Computed values

bare zinc-blende ZnS(110), etch step *ZnCl + HCl(g) → *ZnCl-Cl + H (on 1 S) (HCl splitting its H-Cl bond; once the site has reacted with 1 HCl), 1.22 nm² cell
functional: HSE06-D3(BJ)//r2SCAN+rVV10
remark: not checked against measurements; other bonds change too
ΔE$_{rxn}$ for the same dissociation from isolated reactants to the lowest-energy product located (not necessarily the bonding shown in the equation): -0.42 eV

bare monoclinic ZrO2(001), etch step HCl(g) → Cl (on 2 Zr) + H (on 1 O), with the surface's O-Zr formed (HCl splitting its H-Cl bond, starting over Zr and O), 1.07 nm² cell
functional: r2SCAN+rVV10
remark: not checked against measurements; other bonds change too; the surface is metastable, as it has a lower form
reaction energy of the same dissociation, from separated reactants to the lowest product found (bonding may differ from the equation): -2.74 eV